DFT results

| crystal | space group | theory | remark | energy of mixing from YTe2 and YSe2 in the P4/nmm structure [meV/atom] |
|---|---|---|---|---|
| Y4Te3Se5 | Fmm2 | optPBE-vdW | doubtful: the cell and its end members may not have kept one structure | 31.47 |